{"compound": "Pd on Ta's site in amorphous Ru50Ta50", "system": "mean over sites", "method": "RPBE on r2SCAN geometries", "remark": "not checked against measurements; a learned potential made the glass; only 2 sites gave a value", "substitutional energy with respect to bulk palladium and bulk tantalum [eV]": 0.19}
{"compound": "Ni/Si-terminated NiSi(111) with one Ni atom 1.7 Å below the surface replaced by F", "system": "b < a < c setting, F relaxes off-site", "method": "RPBE on rescaled rev-vdW-DF2 geometries", "remark": "the same calculation in rev-vdW-DF2 missed its lab check on pure metals; metastable, as the impurity lies over 1 eV lower away from the site", "energy to replace nickel with fluorine, using ferromagnetic solid nickel and gas-phase HF minus ½ H2 as reservoirs [eV]": 3.31, "energy of segregation from the corresponding site 4.0 Å deep to this site (negative if favorable) [eV]": -0.15}
{"compound": "O in place of one Si atom 4.4 Å below the Si-terminated C54-TiSi2(111) surface", "system": "axes a < b < c, O relaxes off the site", "method": "RPBE on rescaled rev-vdW-DF2 geometries", "remark": "the same calculation in rev-vdW-DF2 missed its lab check on pure metals; the clean surface is partly reconstructed", "O_Si defect formation energy with chemical potentials from gas-phase H2O minus H2 for O and the elemental solid for Si [eV]": 2.03}
{"compound": "O in place of one Si atom in the top plane of the Mo/Si-terminated tetragonal MoSi2(110) surface", "system": "structural relaxation displaces oxygen from the site", "method": "r2SCAN+rVV10 on rescaled rev-vdW-DF2 geometries", "remark": "the same calculation in rev-vdW-DF2 missed its lab check on pure metals", "O_Si defect formation energy with chemical potentials from gas-phase H2O minus H2 for O and the elemental solid for Si [eV]": 0.03, "energy of segregation from the corresponding site 4.5 Å deep to this site (negative if favorable) [eV]": -3.88}
{"compound": "Si-terminated TaSi2(10-12) with one Ta atom 3.3 Å below the surface replaced by In", "method": "rev-vdW-DF2", "remark": "this method missed its lab check on pure metals", "ΔE_sub (In from InH3(g) − 3/2 H2(g), Ta to Ta(s)) [eV]": 1.83, "energy of segregation from the corresponding site 4.2 Å deep to this site (negative if favorable) [eV]": -0.47}
{"compound": "substitutional Br at a site 3.0 Å below the Mo(100) surface", "method": "rev-vdW-DF2", "remark": "this method missed its lab check on pure metals", "E_f(Br_Mo) vs. HBr(g) − 0.5 H2(g) and solid Mo [eV]": 3.12, "energy of segregation from the corresponding site 4.6 Å deep to this site (negative if favorable) [eV]": -0.74}
{"compound": "Al-terminated Al3Ta(110) surface with one Al atom at 4.0 Å depth replaced by Mo", "method": "BEEF-vdW on rescaled rev-vdW-DF2 geometries", "remark": "the same calculation in rev-vdW-DF2 missed its lab check on pure metals", "energy to replace one aluminum atom with molybdenum using the elemental solids as reservoirs [eV]": 1.36}
{"compound": "single Mo-for-Ir substitution 2.3 Å under the mixed Al–Ir termination of IrAl(110)", "method": "r2SCAN+rVV10 on rescaled rev-vdW-DF2 geometries", "remark": "the same calculation in rev-vdW-DF2 missed its lab check on pure metals", "energy to replace one iridium atom with molybdenum using the elemental solids as reservoirs [eV]": 2.59, "energy of segregation from the corresponding site 4.4 Å deep to this site (negative if favorable) [eV]": 0.20}
{"compound": "Ti in place of one Co atom 1.9 Å below the ferromagnetic Co(0001) surface", "method": "rev-vdW-DF2", "remark": "this method missed its lab check on pure metals", "substitution energy of Ti for Co relative to solid Ti and ferromagnetic bulk Co [eV]": -0.71, "energy of segregation from the corresponding site 4.0 Å deep to this site (negative if favorable) [eV]": -0.06}
{"compound": "single substitutional Al impurity in the surface plane of Rh(110)", "method": "rev-vdW-DF2", "remark": "this method missed its lab check on pure metals", "energy to replace one rhodium atom with aluminum using the elemental solids as reservoirs [eV]": -2.35}
{"compound": "Ti in place of one Si atom in the top plane of the Si/Ti-terminated Ti5Si3(0001) surface", "method": "rev-vdW-DF2", "remark": "this method missed its lab check on pure metals", "energy to replace one silicon atom with titanium using the elemental solids as reservoirs [eV]": 2.53, "energy of segregation from the corresponding site 5.1 Å deep to this site (negative if favorable) [eV]": -0.48}
{"compound": "Mg in place of one Si atom 4.5 Å below the Si-terminated CoSi2(111) surface", "method": "r2SCAN+rVV10 on rescaled rev-vdW-DF2 geometries", "remark": "the same calculation in rev-vdW-DF2 missed its lab check on pure metals; the thin clean slab is slightly more stable with its upper planes slid", "energy to replace one silicon atom with magnesium using the elemental solids as reservoirs [eV]": 1.53, "energy of segregation from the corresponding site 6.1 Å deep to this site (negative if favorable) [eV]": 0.02}
{"compound": "B substituting for one Si atom 4.2 Å beneath the Ru/Si-terminated (110) surface of CsCl-type RuSi", "method": "rev-vdW-DF2", "remark": "this method missed its lab check on pure metals", "ΔE_sub (B from BH3(g) − 3/2 H2(g), Si to Si(s)) [eV]": 0.59}
{"compound": "Br in place of one N atom 2.1 Å below the TiN(100) surface", "method": "BEEF-vdW on rescaled rev-vdW-DF2 geometries", "remark": "the same calculation in rev-vdW-DF2 missed its lab check on pure metals; run without spin, though it may be magnetic", "substitution energy (Br taken from gaseous HBr minus ½ H2, N returned to gaseous NH3 minus 3/2 H2) [eV]": 6.83, "energy of segregation from the corresponding site 4.3 Å deep to this site (negative if favorable) [eV]": 0.46}
{"compound": "Ti in place of one Ta atom 2.2 Å below the Ta(110) surface", "method": "BEEF-vdW on rescaled rev-vdW-DF2 geometries", "remark": "the same calculation in rev-vdW-DF2 missed its lab check on pure metals", "energy to replace one tantalum atom with titanium using the elemental solids as reservoirs [eV]": 0.14, "energy of segregation from the corresponding site 4.6 Å deep to this site (negative if favorable) [eV]": -0.04}
{"compound": "Si-terminated IrSi(011) surface with one Si atom at 4.5 Å depth replaced by Mg", "system": "b < a < c setting", "method": "rev-vdW-DF2", "remark": "this method missed its lab check on pure metals; a whole plane shifted sideways, so it may depend on the slab's size", "energy to replace one silicon atom with magnesium using the elemental solids as reservoirs [eV]": 1.52}